First-principles data

Q: What does SevenNet-l3i5 (machine-learned potential) give for GaAl2N2P (P3m1) (-0.75% uniaxial strain along [11-20])?
A: The energy relative to the unstrained structure is 0.259 meV/atom and the σ (uniaxial, tension positive) is -0.814 GPa.

Q: What does DFT (r2SCAN) give for SbAsN6 (R3) (+1.5% uniaxial strain along [11-20], other dimensions held)?
A: The energy relative to the unstrained structure is 1.070 meV/atom and the σ (uniaxial, tension positive) is 1.970 GPa.

Q: What does PET-MAD-S 1.6+D3(BJ) (machine-learned potential) give for rhombohedral Ca3SiO5 (R3m) (+1% uniaxial strain along [0001])?
A: The energy relative to the unstrained structure is 0.636 meV/atom and the σ (uniaxial, tension positive) is 1.478 GPa.

Q: What does MEAM (force field) give for A15 Fe (Pm-3n) (-1.2% biaxial strain in the (001) plane)?
A: The energy relative to the unstrained structure is 3.942 meV/atom and the average in-plane stress (tensile positive) is -4.505 GPa.

Q: What does GFN1-xTB (tight binding) give for InGa2BP4 (R3m) (-0.5% biaxial strain in the (0001) plane)?
A: The energy relative to the unstrained structure is 0.502 meV/atom and the average in-plane stress (tensile positive) is -0.778 GPa.

Q: What does PET-OMAD-S (machine-learned potential) give for ZrAuAl (P63/mmc) (+1.5% uniaxial strain along [11-20])?
A: The energy relative to the unstrained structure is 1.938 meV/atom and the σ (uniaxial, tension positive) is 2.304 GPa.

Task: estimate the DFT-PBEsol result for Cu2HgBrCl2I (P1) (+0.8% biaxial strain in the (001) plane).
Answer: energy relative to the unstrained structure 0.236 meV/atom and average in-plane stress (tensile positive) 0.176 GPa

Q: What does r2SCAN+D3(BJ) give for Fr4Na4Te3Se (I4mm) (+1% uniaxial strain along [110])?
A: The energy relative to the unstrained structure is 0.342 meV/atom and the σ (uniaxial, tension positive) is 0.247 GPa.